AM05 gives Ni-site Cu (CuNi) in NiCsCl3 (space group P63/mmc) (doped with 16.7% copper) a net magnetic moment of the simulation cell (spin only) of 9 Bohr magnetons and a maximum spin magnetic moment on a single atom of 1.395 Bohr magnetons.
PBEsol gives AlGaInSb3 (space group Imm2) a theoretical minimum vertical band gap of 0.191 eV.
LDA predicts that ordered CaTe0.5Se0.5 (space group P4/mmm) has an incompressibility of 50 GPa.
r2SCAN+rVV10 predicts that an isolated sheet of Ga3In3Se5Te (space group Cm) (2-layer) has a theoretical energy gap of 1.5 eV.
MACE-MPA-0 (machine-learned potential) gives Al6SbP2As3 (space group Cm) an incompressibility of 81 GPa.
r²SCAN gives a GaCo2As(001) slab (space group P21) (9.4-Å-thick slab) (remark: doubtful: it includes the strain energy of another functional's geometry) a γ_surf of 1.2 J/m2.
HSE06@PBE gives a sheet of SnGeBi4Te8 (space group C2/m) (2 layers) a theoretical minimum vertical band gap of 0.877 eV.
rSCAN predicts that a rock-salt ScSe(001) slab (13.5-Å-thick slab) (remark: doubtful: it includes the strain energy of another functional's geometry) has a γ_surf of 0.3 J/m2.
PBEsol predicts that a BiCoTi(110) slab (space group F-43m) (4.2-Å-thick slab) (remark: doubtful: the gap is so narrow that the bands may be crossed or inverted) has a theoretical minimum vertical band gap of 0.369 eV.
HSE03 gives the (100) surface of Bi2O2S (space group I4/mmm) (7.6 Å film) an electron affinity (EA) of 3.1 eV.
r2SCAN+rVV10 gives a sheet of AgP2BiSe6 (space group R-3) (1 layer) (remark: doubtful) an electron affinity (EA) of 4.0 eV.
PBE gives Ge7S2SeTe4 (space group Cm) a theoretical largest gap near EF of 0.531 eV and a theoretical E_gap (HOMO-LUMO) of 0.531 eV.
PBE gives a 3C-SiC(110) slab (hydrogen-terminated film, 18.6 Å thick) an electron affinity (EA) of 3.5 eV.
PBEsol predicts that Ti-site Al (AlTi) (site 4 of 4) in TiO2 (space group C2) (doped with 25% aluminum) has a net magnetic moment of the simulation cell (spin only) of 0.998 Bohr magnetons and a maximum spin magnetic moment on a single atom of 0.272 Bohr magnetons.
r²SCAN gives ordered Sn0.5Ge0.5O2 (space group Pmmm) an atomic volume of 11 Å³/atom.
LDA gives Ga3Al2As3P2 (space group Cm) a hole effective mass mh* harmonically averaged over directions of 0.198 m₀ and an enthalpy of mixing ΔH_mix from the Cm end members Ga3Al2P5 and Ga3Al2As5 of 8.040 meV atom⁻¹.